Computed values

| Crystal | Case | Functional | Result |
|---|---|---|---|
| Hf0.5Zr0.5O2:Si (Pca2₁, Si on 6.25% of cation sites) | clamped to the polar phase's (001) plane at 0% biaxial strain, in its own lowest orientation, one quasi-random Hf15Zr15Si2O64 cell | r2SCAN+rVV10 | effective coordination number of Si 4.8; mean bond length of Si 1.736 Å; effective coordination number of Hf 6.4; mean bond length of Hf 2.114 Å; effective coordination number of Zr 6.5; mean bond length of Zr 2.132 Å |
| ZrO2 in the antipolar Pbca structure with a cation-site Si doping level of 6.25% | clamped to the polar phase's (111) plane at +3% biaxial strain, in its own lowest orientation, one quasi-random Zr30Si2O64 cell | r2SCAN+rVV10 | effective coordination number of Si 4.3; mean bond length of Si 1.723 Å; effective coordination number of Zr 6.6; mean bond length of Zr 2.163 Å; effective coordination number of O 3.1; mean bond length of O 2.107 Å |